A freestanding sheet of ZrPt2S2Se4 [#8] (4-layer-thick film) was studied in rVV10 (remark: doubtful), where its ionization energy equals 5.66 eV.
The (11-20) surface of SrCuP [P-6m2] (10.1 Å film) was studied in PBEsol, where its electron affinity (EA) equals 3.11 eV.
A neutral vacancy on the Zn sublattice (site 1 of 2) in MgCd2ZnO4 [#8] (32-atom host supercell) was studied in HSE06, where its calculated largest Eg near the Fermi energy equals 0.831 eV, its calculated occupied-unoccupied gap equals 0.310 eV, its total spin moment per cell equals 2 Bohr magnetons and its largest on-site spin moment equals 0.772 Bohr magnetons.
Re on the Te site (site 1 of 3) in alpha-As2Te3 (1 out of 18) was studied in rVV10 (remark: doubtful), where its substitution energy E_sub equals 2.57 eV.
Within PBEsol, the (100) surface of Hg2Zn3Se5 [Imm2] (8.2 Å film) is found to have an ionization energy of 5.54 eV.
Within MACE-MPA-0 (machine-learned potential), the MoFe4 (1 0 1) surface [#87] (7.9 Å slab) is found to have a surface energy per unit area of 2.92 J m⁻².
Ag substituting for Mo in Ta2WMo [F-43m] (1 in 8) was studied in WC (remark: doubtful: it includes the strain energy of another functional's geometry), where its substitution energy E_sub equals 2.14 eV.
The (110) surface of vacancy-ordered double perovskite Rb2PdBr6 [Fm-3m] (7.3 Å film) was studied in r2SCAN+D3(BJ)-ATM, where its ionization energy equals 6.75 eV.
the Pt4AuCu (1 1 0) surface [#123] (5.9 Å slab) was studied in PBEsol, where its surface energy per unit area equals 2.05 J m⁻².
Within MACE-MPA-0 (machine-learned potential), a neutral Y antisite on the Al site in MgY2AlN [#123] (30-atom simulation cell, with respect to the elemental phases) is found to have an E_form of 2.70 eV.
the BaCuCrTe3 (0 1 0) surface [#11] (6.3 Å slab) was studied in PBEsol, where its net magnetic moment μ equals 0.50 μ_B/atom.
Within r2SCAN, ThSi2-type YSi2 is found to have a density of electronic states g(E) within roughly 0.2 eV on either side of the Fermi level of 0.404 states/eV per atom.